{"compound": "the intermediate in the aqueous cleavage of the Mo-N bond of MoO2(OH)-NHMoO2OH (a cluster model of the oxidised surface of a nitride of Mo) by HF2⁻", "system": "3 further explicit waters, etchant at 1 mol/L, a path on which the metal first binds the new group; at this point: with the bond whole and a new group other than water on the metal", "method": "ωB97M-V/SMD//B3LYP-D4", "Wiberg bond index (WBI) for the Mo-N bond to the departing group": 0.40, "partial charge on the central Mo from IAO population analysis [e]": 1.90, "leaving-nitrogen IAO charge [e]": -0.95, "Wiberg bond index (WBI) for the new Mo-F bond": 0.40}